Calculated properties

DFT-r2SCAN gives MnPd3Cu2 (space group P-3m1) an E_f of -0.29 eV per atom.
DFT-r2SCAN predicts that IrAuSb4 (space group P21/c) has a Sb 5p orbital occupancy per atom of 3.3 and an occupied Sb 5p band center relative to the Fermi level of -3.22 eV.
DFT-r2SCAN gives HfCo6As4 (space group P-6m2) an E_f of -0.26 eV per atom.
DFT-r2SCAN gives CuZn2(AsO4)2 (space group P-1) a Pugh's ratio B/G of 2.18, a P-wave velocity VP of 5.25 km s⁻¹, a transverse sound velocity of 2.80 km s⁻¹, a mean acoustic wave velocity of 3.13 km s⁻¹, a ΘD of 407 K and a lower limit of lattice thermal conductivity of 1.2 W m⁻¹ K⁻¹.
DFT-r2SCAN predicts that Ca2MgZn4In3 (space group P-4m2) has an E_f of -0.29 eV per atom.
DFT-HSE06 gives C15H10BF2NO (space group P-1) a calculated minimum direct band gap of 2.79 eV and a calculated E_gap with SO coupling of 2.79 eV.
DFT-r2SCAN predicts that Rb2K3TlF6 (space group C2/m) has a hole eff. mass (b direction) of 2.1 m0 and a hole band mass in a direction inclined at 2° to [001] of 20 m0.
DFT-r2SCAN gives Cm3AsS2 (space group Immm) a calculated bandgap of 0.00 eV.